gas-phase ion-pair formation e⁻ + AsH(NHMe)2 → As(NHMe)2⁺ + H⁻ + e⁻; PBE0-D3(BJ)//ωB97X-D3(BJ) (remark: not checked against measurements); thermochemical threshold at 0 K 8.14 eV
CoO⁻ formation by electron attachment to gas-phase CoOBr with loss of a neutral bromine atom; r2SCAN-D4//ωB97X-D3(BJ) (remark: not checked against measurements; a ground state's spin is unsure); thermochemical threshold at 0 K 2.12 eV
dissociative (e,2e) reaction of gas-phase TaCl$_4$(NSi$_2$H$_6$) leading to neutral TaCl$_4$ and structurally rearranged NSi$_2$H$_6$⁺; PBE0-D3(BJ)//ωB97X-D3(BJ) (remark: not checked against measurements); thermochemical threshold at 0 K 9.70 eV
the gas-phase dissociative ionization e⁻ + CoF2(NH2) → CoF2⁺ + NH2 + 2 e⁻; PBE0-D3(BJ)//ωB97X-D3(BJ) (remark: not checked against measurements); thermochemical threshold at 0 K 12.68 eV
gas-phase DEA reaction WHCl$_3$ + e⁻ → WHCl$_2$ + Cl⁻; PBE0-D3(BJ)//ωB97X-D3(BJ) (remark: not checked against measurements); thermochemical threshold at 0 K 0.76 eV
electron-induced loss of a singly charged chlorine cation from gas-phase GaCl$_3$(C$_2$H$_4$) leaving neutral GaCl$_2$(C$_2$H$_4$) and 2 free electrons; PBE0-D3(BJ)//ωB97X-D3(BJ) (remark: not checked against measurements); thermochemical threshold at 0 K 16.94 eV
the gas-phase ion-pair formation e⁻ + SnCl3(OCH2CF3) → SnCl2(OCH2CF3)⁺ (rearranged) + Cl⁻ + e⁻; B2GP-PLYP-D3(BJ)//ωB97X-D3(BJ) (remark: not checked against measurements); thermochemical threshold at 0 K 8.18 eV
electron-impact ion-pair formation from gas-phase Ta(SH)$_3$ yielding rearranged Ta(SH)$_2$⁺ and the SH⁻ anion; ωB97M-V//ωB97X-D3(BJ) (remark: not checked against measurements; a ground state's spin is unsure; the neutral has a lower form); thermochemical threshold at 0 K 7.96 eV